Relaxed structures from a DFT study of Co on Ge's site at the perfect screw dislocation in Ge (Fd-3m)

They can include metastable forms and reference structures, such as a clean host or a free molecule. Learned potentials proposed many of the starting structures, and made any amorphous part.

The defect in the dipole's cell (CoGe575, charge -1), relaxed in r2SCAN:
576
Lattice="21.2816 -19.7002 2.0054 20.7081 19.7002 -2.014 0 0 16.0607" pbc="T T T"
Ge 30.179 10.242 -0.992
Ge 27.844 9.473 -0.765
Ge 13.867 6.908 -0.661
Ge 13.871 9.367 -0.729
Ge 25.534 6.192 -0.55
Ge 16.187 10.214 -0.587
Ge 23.179 10.286 -0.562
Ge 16.184 12.677 -0.559
Ge 25.489 13.59 -0.604
Ge 18.557 6.141 -0.487
Ge 20.873 6.984 -0.474
Ge 20.86 9.444 -0.522
Ge 23.168 12.749 -0.515
Ge 18.501 13.514 -0.478
Ge 18.593 3.683 -0.339
Ge 18.472 15.973 -0.347
Ge 20.78 16.825 -0.318
Ge 20.711 19.281 -0.066
Ge 16.451 0.38 -0.031
Ge 40.8 0.404 -0.006
Ge 14.193 -0.475 0.051
Ge 5.837 0.472 0.084
Ge 30.1 0.538 0.309
Ge 25.757 -3.666 0.411
Ge 14.117 -2.94 0.375
Ge 5.711 2.921 0.372
Ge 35.764 3.478 0.359
Ge 28.075 -2.818 0.557
Ge 8.045 3.672 0.628
Ge 11.838 -3.879 0.67
Co 33.643 2.581 0.66
Ge 8.045 6.152 0.73
Ge 11.828 -6.299 0.752
Ge 30.463 -6.959 0.866
Ge 31.374 6.959 0.915
Ge 10.359 9.427 1.006
Ge 31.36 9.421 0.964
Ge 9.475 -6.994 1.089
Ge 10.36 6.958 1.088
Ge 32.777 -6.15 1.217
Ge 29.014 6.274 1.232
Ge 12.696 10.204 1.23
Ge 32.769 -3.665 1.31
Ge 29.011 3.854 1.337
Ge 26.683 10.287 1.293
Ge 7.065 -2.775 1.44
Ge 12.756 2.799 1.405
Ge 15.053 6.11 1.397
Ge 17.363 9.407 1.437
Ge 24.355 9.47 1.427
Ge 26.676 12.756 1.35
Ge 15.002 13.522 1.42
Ge 35.078 -2.85 1.54
Ge 22.048 6.168 1.542
Ge 17.373 6.946 1.492
Ge 24.364 7.01 1.466
Ge 19.681 10.246 1.483
Ge 19.668 12.705 1.524
Ge 21.983 13.548 1.517
Ge 4.75 -3.641 1.562
Ge 26.727 2.919 1.611
Ge 15.075 3.647 1.551
Ge 10.757 -0.569 1.675
Ge 19.77 2.858 1.704
Ge 22.079 3.708 1.683
Ge 21.949 16.006 1.658
Ge 34.95 -0.359 1.807
Ge 26.652 0.454 1.923
Ge 17.545 -0.454 2.038
Ge 24.39 -0.399 2
Ge 2.286 0.439 1.983
Ge 12.974 0.37 1.965
Ge 19.847 0.403 1.985
Ge 37.297 0.39 1.976
Ge 6.975 -0.34 2.114
Ge 20.02 -16.84 2.266
Ge 22.33 -15.987 2.294
Ge 22.238 -3.704 2.304
Ge 17.597 -2.912 2.279
Ge 24.546 -2.847 2.348
Ge 37.161 2.841 2.29
Ge 22.312 -13.529 2.431
Ge 19.947 -7.016 2.44
Ge 22.263 -6.165 2.449
Ge 15.289 -3.758 2.385
Ge 4.536 3.74 2.385
Ge 17.607 -12.815 2.476
Ge 24.629 -12.687 2.509
Ge 17.624 -10.34 2.53
Ge 24.63 -10.226 2.543
Ge 19.946 -9.482 2.484
Ge 15.301 -6.216 2.526
Ge 32.587 3.674 2.534
Ge 15.281 -13.716 2.58
Ge 26.955 -6.921 2.619
Ge 10.627 -2.894 2.616
Ge 12.985 -9.503 2.744
Ge 26.947 -9.38 2.684
Ge 12.989 -7.052 2.746
Ge 29.312 -3.648 2.694
Ge 29.293 -6.121 2.812
Ge 9.201 3.008 2.762
Ge 32.516 6.105 2.876
Ge 9.105 0.598 3.046
Ge 30.109 0.638 2.954
Ge 30.178 10.263 3.031
Ge 33.978 -7.039 3.223
Ge 8.302 -6.133 3.168
Ge 11.55 6.118 3.167
Ge 8.317 -3.658 3.284
Ge 31.622 -2.876 3.347
Ge 30.258 3.052 3.257
Ge 11.555 3.646 3.313
Ge 27.852 7.018 3.299
Ge 13.864 9.406 3.291
Ge 27.847 9.478 3.283
Ge 13.874 6.938 3.36
Ge 16.187 10.231 3.42
Ge 23.176 10.277 3.45
Ge 16.173 12.696 3.444
Ge 25.486 13.577 3.398
Ge 36.262 -3.705 3.547
Ge 18.55 6.132 3.524
Ge 25.53 6.201 3.472
Ge 20.867 6.976 3.536
Ge 20.857 9.436 3.489
Ge 23.167 12.738 3.496
Ge 18.495 13.522 3.536
Ge 3.545 -2.837 3.63
Ge 16.269 2.819 3.619
Ge 25.55 3.742 3.607
Ge 38.583 -2.899 3.68
Ge 23.245 2.893 3.717
Ge 18.582 3.671 3.671
Ge 18.465 15.982 3.67
Ge 20.773 16.83 3.699
Ge 38.529 -0.443 3.92
Ge 27.988 -0.329 3.88
Ge 3.378 -0.392 3.979
Ge 21.011 -0.422 4.024
Ge 16.313 0.371 3.99
Ge 23.295 0.437 3.994
Ge 33.963 0.428 3.989
Ge 40.83 0.405 3.979
Ge 20.692 19.285 3.976
Ge 13.994 -0.491 4.1
Ge 5.637 0.459 4.064
Ge 23.511 -16.808 4.271
Ge 18.799 -16.029 4.288
Ge 18.766 -3.735 4.303
Ge 21.072 -2.878 4.28
Ge 31.764 -0.552 4.291
Ge 21.136 -12.726 4.447
Ge 18.787 -6.194 4.441
Ge 25.748 -3.64 4.423
Ge 14.114 -2.94 4.389
Ge 5.709 2.922 4.387
Ge 36.038 3.634 4.416
Ge 18.816 -13.574 4.457
Ge 25.803 -13.503 4.518
Ge 21.133 -10.266 4.493
Ge 23.453 -9.42 4.534
Ge 16.474 -7.038 4.519
Ge 23.451 -6.957 4.483
Ge 28.063 -2.77 4.541
Ge 33.691 2.857 4.538
Ge 14.137 -12.806 4.625
Ge 16.471 -9.499 4.553
Ge 25.771 -6.108 4.579
Ge 11.781 -3.691 4.646
Ge 28.125 -12.686 4.693
Ge 14.16 -10.348 4.698
Ge 28.127 -10.229 4.707
Ge 7.989 3.86 4.683
Ge 11.782 -6.17 4.753
Ge 8 6.28 4.761
Ge 30.466 -6.982 4.888
Ge 31.344 6.977 4.919
Ge 30.456 -9.443 4.962
Ge 10.364 9.431 5.023
Ge 31.349 9.432 4.989
Ge 9.467 -6.971 5.117
Ge 10.355 6.969 5.097
Ge 32.82 -6.286 5.219
Ge 32.83 -3.865 5.291
Ge 29.038 6.156 5.267
Ge 12.693 10.216 5.276
Ge 26.662 10.315 5.308
Ge 7.076 -2.818 5.421
Ge 29.048 3.675 5.363
Ge 15.052 6.094 5.409
Ge 17.362 9.407 5.445
Ge 24.347 9.472 5.446
Ge 26.659 12.771 5.372
Ge 12.768 2.762 5.452
Ge 17.372 6.942 5.504
Ge 24.353 7.012 5.483
Ge 19.684 10.244 5.495
Ge 19.673 12.705 5.532
Ge 15.014 13.494 5.455
Ge 21.991 13.55 5.527
Ge 4.757 -3.662 5.562
Ge 35.106 -2.915 5.576
Ge 26.718 2.925 5.622
Ge 15.086 3.626 5.571
Ge 22.038 6.172 5.557
Ge 9.074 0.55 5.688
Ge 19.76 2.86 5.717
Ge 22.066 3.714 5.697
Ge 21.96 16.012 5.666
Ge 35.18 -0.45 5.892
Ge 26.834 0.475 5.902
Ge 17.54 -0.457 6.003
Ge 6.858 -0.389 5.977
Ge 24.517 -0.388 6.009
Ge 2.286 0.437 6.05
Ge 19.824 0.403 5.973
Ge 37.444 0.381 5.995
Ge 12.857 0.326 6.129
Ge 20.007 -16.841 6.257
Ge 22.324 -15.996 6.293
Ge 22.249 -3.69 6.324
Ge 17.589 -2.913 6.285
Ge 37.263 2.824 6.344
Ge 22.316 -13.537 6.442
Ge 15.285 -3.764 6.402
Ge 24.561 -2.836 6.375
Ge 4.53 3.739 6.393
Ge 17.643 -12.762 6.493
Ge 24.634 -12.694 6.522
Ge 17.645 -10.302 6.546
Ge 19.963 -9.457 6.502
Ge 19.959 -6.998 6.459
Ge 15.301 -6.222 6.531
Ge 22.275 -6.15 6.467
Ge 15.325 -13.604 6.592
Ge 24.628 -10.235 6.557
Ge 26.949 -6.951 6.626
Ge 9.201 2.874 6.628
Ge 12.976 -9.502 6.725
Ge 26.954 -9.417 6.691
Ge 12.979 -7.041 6.71
Ge 29.272 -3.657 6.674
Ge 32.504 3.645 6.717
Ge 29.272 -6.129 6.818
Ge 10.629 -3.022 6.78
Ge 31.725 -0.604 6.931
Ge 32.516 6.118 6.853
Ge 30.17 10.262 7.049
Ge 10.728 -0.612 7.063
Ge 8.28 -6.127 7.196
Ge 31.624 -3.015 7.217
Ge 11.529 6.11 7.176
Ge 33.975 -7.026 7.29
Ge 8.277 -3.658 7.334
Ge 11.513 3.636 7.297
Ge 27.834 7.033 7.269
Ge 13.871 9.365 7.3
Ge 27.837 9.483 7.27
Ge 30.198 2.891 7.398
Ge 13.868 6.906 7.369
Ge 16.19 10.207 7.438
Ge 25.489 13.59 7.428
Ge 18.557 6.144 7.543
Ge 25.524 6.197 7.483
Ge 20.86 9.444 7.509
Ge 23.179 10.286 7.469
Ge 16.189 12.666 7.463
Ge 23.167 12.749 7.516
Ge 36.277 -3.748 7.577
Ge 3.567 -2.841 7.634
Ge 16.289 2.828 7.647
Ge 25.543 3.74 7.626
Ge 20.874 6.984 7.558
Ge 18.503 13.508 7.55
Ge 38.583 -2.907 7.707
Ge 23.237 2.894 7.724
Ge 18.596 3.685 7.694
Ge 18.479 15.967 7.682
Ge 20.784 16.822 7.71
Ge 33.857 0.332 7.855
Ge 38.532 -0.454 7.989
Ge 3.521 -0.391 8.001
Ge 20.986 -0.421 8.014
Ge 27.858 -0.384 8.033
Ge 16.453 0.38 8
Ge 23.286 0.436 7.962
Ge 40.813 0.404 8.023
Ge 20.721 19.278 7.964
Ge 14.194 -0.474 8.081
Ge 5.839 0.47 8.113
Ge 23.5 -16.805 8.289
Ge 18.86 -16.023 8.318
Ge 18.758 -3.728 8.316
Ge 21.064 -2.876 8.291
Ge 30.074 0.559 8.314
Ge 25.754 -3.663 8.441
Ge 14.118 -2.939 8.405
Ge 5.707 2.919 8.399
Ge 36.073 3.62 8.423
Ge 18.832 -13.566 8.469
Ge 25.805 -13.503 8.542
Ge 21.146 -12.723 8.46
Ge 21.14 -10.264 8.506
Ge 23.456 -9.421 8.549
Ge 16.466 -7.034 8.537
Ge 23.451 -6.962 8.499
Ge 18.78 -6.188 8.455
Ge 14.144 -12.781 8.647
Ge 16.47 -9.494 8.571
Ge 25.771 -6.125 8.592
Ge 28.071 -2.814 8.585
Ge 33.757 2.76 8.556
Ge 14.143 -10.313 8.712
Ge 11.839 -3.877 8.701
Ge 8.042 3.67 8.656
Ge 28.119 -12.666 8.759
Ge 28.123 -10.212 8.753
Ge 11.828 -6.297 8.783
Ge 8.043 6.15 8.76
Ge 30.461 -6.969 8.896
Ge 31.355 6.968 8.934
Ge 30.46 -9.437 8.977
Ge 10.358 9.421 9.037
Ge 31.36 9.429 8.999
Ge 9.471 -6.981 9.128
Ge 10.358 6.953 9.119
Ge 32.776 -6.165 9.248
Ge 32.777 -3.687 9.347
Ge 29 6.281 9.262
Ge 12.695 10.195 9.261
Ge 26.681 10.289 9.33
Ge 12.756 2.799 9.436
Ge 28.997 3.862 9.35
Ge 15.053 6.11 9.428
Ge 26.675 12.758 9.385
Ge 7.066 -2.778 9.473
Ge 17.373 6.947 9.524
Ge 24.364 7.011 9.503
Ge 17.362 9.407 9.469
Ge 24.353 9.472 9.462
Ge 19.681 10.245 9.515
Ge 15.016 13.477 9.458
Ge 21.983 13.547 9.549
Ge 4.749 -3.641 9.593
Ge 35.111 -2.935 9.592
Ge 26.719 2.923 9.636
Ge 15.075 3.647 9.582
Ge 22.048 6.169 9.577
Ge 19.668 12.704 9.555
Ge 10.757 -0.568 9.706
Ge 19.774 2.86 9.741
Ge 22.085 3.709 9.723
Ge 21.948 16.005 9.69
Ge 34.988 -0.489 9.879
Ge 24.383 -0.396 10.03
Ge 2.293 0.438 10.012
Ge 12.974 0.37 9.996
Ge 19.848 0.405 10.018
Ge 37.308 0.371 10
Ge 26.641 0.458 9.951
Ge 17.546 -0.453 10.069
Ge 6.975 -0.341 10.146
Ge 20.036 -16.84 10.292
Ge 22.34 -15.986 10.32
Ge 22.239 -3.699 10.335
Ge 17.598 -2.911 10.31
Ge 15.29 -3.757 10.415
Ge 24.544 -2.844 10.379
Ge 37.26 2.82 10.374
Ge 4.538 3.739 10.416
Ge 22.316 -13.527 10.461
Ge 17.651 -12.771 10.506
Ge 24.63 -12.686 10.538
Ge 19.962 -9.464 10.514
Ge 19.954 -7.003 10.47
Ge 22.268 -6.157 10.48
Ge 15.33 -13.612 10.602
Ge 17.645 -10.309 10.56
Ge 24.631 -10.226 10.573
Ge 26.955 -6.922 10.649
Ge 15.302 -6.215 10.556
Ge 10.627 -2.894 10.647
Ge 26.948 -9.38 10.713
Ge 29.314 -3.651 10.718
Ge 32.567 3.627 10.712
Ge 12.987 -9.502 10.774
Ge 12.99 -7.051 10.777
Ge 29.292 -6.124 10.84
Ge 9.198 3.008 10.792
Ge 32.55 6.096 10.855
Ge 30.108 0.596 10.953
Ge 9.104 0.597 11.078
Ge 30.187 10.246 11.074
Ge 8.302 -6.133 11.208
Ge 11.549 6.116 11.199
Ge 33.98 -7.051 11.255
Ge 8.316 -3.657 11.321
Ge 30.217 3.002 11.264
Ge 11.552 3.645 11.344
Ge 27.859 7.013 11.34
Ge 13.863 9.402 11.324
Ge 27.851 9.474 11.318
Ge 31.625 -2.885 11.373
Ge 13.873 6.936 11.392
Ge 25.484 13.578 11.431
Ge 25.536 6.199 11.509
Ge 20.856 9.437 11.522
Ge 16.188 10.222 11.46
Ge 23.174 10.278 11.483
Ge 16.177 12.683 11.489
Ge 23.165 12.738 11.529
Ge 36.289 -3.77 11.587
Ge 18.549 6.133 11.557
Ge 20.867 6.977 11.57
Ge 18.495 13.519 11.57
Ge 38.592 -2.913 11.71
Ge 3.544 -2.837 11.661
Ge 16.269 2.819 11.651
Ge 18.582 3.672 11.704
Ge 25.578 3.741 11.653
Ge 18.467 15.978 11.706
Ge 20.773 16.828 11.733
Ge 23.264 2.894 11.758
Ge 27.981 -0.339 11.899
Ge 38.543 -0.456 11.951
Ge 3.378 -0.393 12.012
Ge 16.313 0.371 12.022
Ge 23.299 0.438 12.03
Ge 33.986 0.373 12.009
Ge 40.84 0.4 12.007
Ge 20.69 19.283 12.012
Ge 13.993 -0.491 12.131
Ge 21.014 -0.42 12.057
Ge 5.637 0.458 12.096
Ge 23.514 -16.809 12.303
Ge 18.862 -16.032 12.337
Ge 18.768 -3.733 12.335
Ge 21.074 -2.876 12.311
Ge 31.765 -0.563 12.314
Ge 14.114 -2.941 12.42
Ge 5.708 2.922 12.419
Ge 18.828 -13.572 12.492
Ge 25.802 -13.504 12.549
Ge 21.144 -12.724 12.48
Ge 21.138 -10.263 12.524
Ge 23.453 -6.955 12.513
Ge 18.79 -6.192 12.472
Ge 25.748 -3.64 12.452
Ge 36.082 3.62 12.452
Ge 16.478 -9.495 12.586
Ge 23.457 -9.418 12.565
Ge 16.476 -7.034 12.551
Ge 25.773 -6.108 12.609
Ge 28.064 -2.775 12.566
Ge 33.765 2.793 12.63
Ge 14.169 -12.798 12.667
Ge 28.124 -12.688 12.724
Ge 14.164 -10.342 12.73
Ge 28.126 -10.23 12.738
Ge 11.781 -3.692 12.677
Ge 7.989 3.86 12.714
Ge 11.783 -6.173 12.785
Ge 7.999 6.28 12.792
Ge 30.464 -6.985 12.918
Ge 30.455 -9.446 12.992
Ge 31.388 6.899 12.961
Ge 31.371 9.382 13.018
Ge 10.355 6.97 13.128
Ge 10.363 9.432 13.054
Ge 9.472 -6.981 13.155
Ge 32.818 -6.295 13.248
Ge 32.829 -3.876 13.32
Ge 29.06 6.136 13.297
Ge 12.692 10.217 13.307
Ge 26.664 10.312 13.341
Ge 29.127 3.659 13.433
Ge 15.051 6.094 13.441
Ge 26.66 12.769 13.402
Ge 7.075 -2.816 13.454
Ge 12.766 2.761 13.482
Ge 17.371 6.941 13.539
Ge 24.356 7.01 13.516
Ge 17.362 9.404 13.483
Ge 24.348 9.471 13.476
Ge 19.683 10.244 13.528
Ge 15.009 13.499 13.495
Ge 4.755 -3.661 13.595
Ge 35.119 -2.968 13.59
Ge 15.083 3.625 13.601
Ge 22.041 6.172 13.588
Ge 19.672 12.705 13.567
Ge 21.99 13.551 13.56
Ge 9.073 0.55 13.72
Ge 19.763 2.859 13.748
Ge 26.77 2.917 13.671
Ge 22.072 3.713 13.729
Ge 21.959 16.012 13.7
Ge 35.203 -0.524 13.901
Ge 26.854 0.467 13.94
Ge 17.541 -0.458 14.035
Ge 6.856 -0.387 14.01
Ge 24.529 -0.388 14.041
Ge 19.825 0.402 14.005
Ge 37.441 0.38 14.007
Ge 2.284 0.436 14.083
Ge 12.856 0.325 14.159
Ge 20.031 -16.849 14.312
Ge 22.34 -15.998 14.335
Ge 17.589 -2.914 14.316
Ge 15.284 -3.765 14.434
Ge 22.253 -3.689 14.354
Ge 24.566 -2.836 14.406
Ge 37.226 2.813 14.432
Ge 4.534 3.74 14.429
Ge 22.318 -13.538 14.477
Ge 17.649 -12.766 14.527
Ge 19.964 -9.458 14.533
Ge 19.96 -6.998 14.49
Ge 22.276 -6.15 14.497
Ge 15.335 -13.615 14.638
Ge 24.635 -12.693 14.555
Ge 17.648 -10.304 14.578
Ge 24.63 -10.233 14.588
Ge 15.3 -6.225 14.564
Ge 26.957 -9.414 14.722
Ge 12.979 -7.045 14.742
Ge 26.953 -6.946 14.657
Ge 29.281 -3.644 14.701
Ge 9.201 2.875 14.66
Ge 12.982 -9.508 14.76
Ge 29.278 -6.12 14.847
Ge 10.629 -3.022 14.81
Ge 32.722 3.52 14.927
Ge 32.559 6.039 14.918
Ge 31.775 -0.574 14.952
Ge 10.727 -0.613 15.093
Ge 8.281 -6.129 15.226
Ge 31.636 -2.989 15.238
Ge 11.529 6.111 15.206
Ge 33.972 -7.025 15.323
Ge 11.512 3.637 15.328
Ge 27.849 7.021 15.3
Ge 8.278 -3.659 15.364
Ge 30.287 2.869 15.501
Ge 36.269 -3.739 15.619
Ge 38.579 -2.902 15.739
Ge 3.565 -2.84 15.667
Ge 33.925 0.509 15.735
Ge 16.287 2.827 15.676
Ge 25.561 3.735 15.657
Ge 23.247 2.891 15.753
Ge 3.518 -0.391 16.034
Ge 20.99 -0.422 16.044
Ge 38.515 -0.448 16.017
Ge 23.293 0.433 15.993
Ge 27.879 -0.389 16.071
Ge 23.506 -16.806 16.33
Ge 18.759 -3.729 16.346
Ge 21.066 -2.877 16.322
Ge 18.836 -16.039 16.356
Ge 18.822 -13.582 16.508
Ge 21.138 -12.73 16.493
Ge 21.134 -10.271 16.538
Ge 23.449 -6.965 16.529
Ge 18.78 -6.19 16.486
Ge 25.806 -13.501 16.574
Ge 16.47 -9.498 16.603
Ge 23.453 -9.425 16.58
Ge 16.466 -7.036 16.569
Ge 25.77 -6.128 16.623
Ge 14.155 -12.787 16.696
Ge 14.147 -10.317 16.747
Ge 28.121 -12.663 16.791
Ge 28.125 -10.208 16.784
Ge 30.462 -9.429 17.008
